{"formula": "Sn3Cu2(0001) slab", "sg": "R-3c", "case": "10.5 Å thin film", "xc": "BEEF-vdW", "density of states within about 0.2 eV of the Fermi energy [states/eV per atom]": 0.505}
{"formula": "Al4Co2Rh", "sg": "R-3m", "case": "neutral Rh monovacancy (VRh), 28-atom host supercell, chemical potentials taken from the elemental phases", "xc": "optB88-vdW", "remark": "doubtful: it includes the strain energy of another functional's geometry", "E_f [eV]": 2.2}
{"formula": "Zr4N5(100) slab", "sg": "I4/m", "case": "3.6 Å thin film", "xc": "hybrid DFT (HSE06)", "density of states within about 0.2 eV of the Fermi energy [states/eV per atom]": 0.111}
{"formula": "InAgSeTe", "sg": "R3m", "case": "Br-on-Te substitution (BrTe), on 1 of 7 sublattice sites", "xc": "hybrid DFT (HSE06)", "density of states within about 0.4 eV of the Fermi energy [states/eV per atom]": 0.165}
{"formula": "Zn2Cu4Ge2S4TeSe3", "sg": "P1", "xc": "HISS+SOC", "calculated band-gap energy [eV]": 1.4}
{"formula": "ZnKRbGe", "sg": "Amm2", "case": "neutral K interstitial (K_{i}), calculated in a cell of 32 atoms", "xc": "AM05", "remark": "doubtful", "net spin magnetisation per cell [μ_B]": 0.166, "maximum local spin moment [μ_B]": 0.030}
{"formula": "L10 AlMn", "case": "Nb-on-Al substitution (NbAl), doped with 25% niobium", "xc": "DFT (PBEsol)", "density of states within about 0.4 eV of the Fermi energy [states/eV per atom]": 0.802, "spin polarization ratio near the Fermi energy [%]": -69.62, "net spin magnetisation per cell [μ_B]": 5.961, "maximum local spin moment [μ_B]": 1.607}
{"formula": "AgCoY2(110) slab", "sg": "P4/mmm", "case": "4.7 Å thin film", "xc": "DFT (r2SCAN)", "remark": "doubtful: it includes the strain energy of another functional's geometry", "surface energy per unit area [J m-2]": 1.1}
{"formula": "Ga4ZnMgSe6Te2", "sg": "C2", "xc": "DFT (PBEsol)", "hole conductivity effective mass (directional harmonic mean) [m₀]": 0.289, "ΔH_mix relative to MgGa2Se3Te (C2) and ZnGa2Se3Te (C2) [meV atom⁻¹]": 16.89}
{"formula": "LaYNiCu", "sg": "F-43m", "xc": "DFT (PBEsol)", "frequency of the lowest Γ-point optical mode (negative values denote imaginary frequencies) [cm⁻¹]": 48.35}
{"formula": "CoZr3Si2(001) slab", "sg": "Pnma", "case": "10.3 Å thin film", "xc": "r2SCAN+rVV10", "remark": "doubtful: it includes the strain energy of another functional's geometry", "surface energy per unit area [J m-2]": 2.1}
{"formula": "Bi2SSeCl2", "sg": "P3m1", "case": "Y substituting for Bi (next to 3 Cl and 3 Se), 1 in 8", "xc": "r2SCAN+D3(BJ)", "substitution energy [eV]": -5.0}
{"formula": "Ti6Rb2O13", "sg": "C2/m", "case": "neutral O monovacancy (VO) (site 6 of 7), 42-atom host supercell, chemical potentials taken from the elemental phases", "xc": "DFT (PBEsol)", "E_f [eV]": 5.4}
{"formula": "Sr2CaAg3", "sg": "P-3m1", "case": "(10-10) surface, 9.3 Å film", "xc": "DFT (r2SCAN)", "density of states within about 0.2 eV of the Fermi energy [states/eV per atom]": 0.704}
{"formula": "AlZn2La3", "case": "(110)-oriented film, roughly 13 Å in thickness, outermost Al sites occupied by Cd", "xc": "DFT (r2SCAN)", "electron work function [eV]": 3.1}
{"formula": "Ni2PdTiGe2", "sg": "P4mm", "xc": "DFT (r2SCAN)", "density of states within about 0.4 eV of the Fermi energy [states/eV per atom]": 0.696, "spin polarization ratio near the Fermi energy [%]": -14.33, "maximum local spin moment [μ_B]": 0.487}